First-principles data

amorphous InGaZnO4 of low density (5.24 g/cm³), O atom (bonded to 2 In, 1 Ga and 1 Zn at 1.88 to 2.21 Å), defect-free, quenched sample 3
functional: r2SCAN with semicore states
remark: such values missed their lab check; a learned potential made the glass
oxygen-17 quadrupolar coupling C_Q: 2.88 MHz